DFT results

| formula | symmetry | system | functional | remark | result |
|---|---|---|---|---|---|
| Cr3W3Pt2 | R32 | - | OFR2 | - | density of states within about 0.4 eV of the Fermi level 0.861 states/eV per atom; spin polarisation near the Fermi level -5.36 %; largest spin moment on one atom 1.210 μB |
| In3GaAl4N8 | P3m1 | - | LDA | - | calculated widest gap near the Fermi level 0.357 eV; calculated gap between filled and empty levels 0.357 eV |
| Mg2TiAu3 | P4/mmm | - | PBEsol+DMFT | - | largest lasting moment of a d shell in the paramagnet 0.647 μB; largest instantaneous moment of a d shell 1.750 μB; mass enhancement of the quasiparticles 1.520 |
| LaFe2C2 (010) | Fddd | film thickness 4.3 Å | optB88-vdW | - | calculated band gap 0.00 eV |
| strontium orthostannate (110) | Cmce | film thickness 7.8 Å | r2SCAN | - | surface energy 1.25 J/m² |
| MgSc2Sn2 | P4/mbm | (100) surface, 7.4 Å film | HSE06 | - | work function 3.48 eV |
| PdAu4SnAs2 | Immm | - | HSE06 | - | formation energy -0.01 eV per atom |
| NaCaLaF6 | P3 | neutral V_{F} center (next to 1 Ca, 8 F, 2 La and 1 Na), calculated in a cell of 27 atoms | HISS | - | calculated widest gap near the Fermi level 7.247 eV; calculated gap between filled and empty levels 1.950 eV; net spin moment of the cell 1 μB; largest spin moment on one atom 0.064 μB |
| SrCaAuAl (010) | Amm2 | film thickness 6.5 Å | r2SCAN | - | work function 3.08 eV |
| K2CdGeO4 (100) | I-4 | film thickness 14.7 Å | SevenNet-0 (machine-learned potential) | - | surface energy 0.45 J/m² |
| MgPtCuIn | F-43m | - | PBEsol | without LO-TO splitting | highest zone-center phonon 258 cm⁻¹ |
| MoSSe | Pmma | two-dimensional (2D) nanosheet, layer count 1 | r2SCAN+D3(BJ) | - | electron affinity 4.15 eV |
| WMoS4 | Cmm2 | sheet, 2 layers | r2SCAN+D3(BJ) | - | ionization energy 5.61 eV |
| rhombohedral barium titanate | - | Ge_{O} center, 1-in-21 replacement | r2SCAN | - | substitution energy 9.69 eV |
| U2SbAsSe2 | P21/m | - | PBEsol+SOC | - | density of states within about 0.4 eV of the Fermi level 1.730 states/eV per atom; largest spin moment on one atom 1.792 μB; largest orbital moment on one atom, in size 2.079 μB |
| K2AuAgO4 | Amm2 | - | HSEsol | doubtful | hole mass (harmonic mean over directions) 2.327 m_e |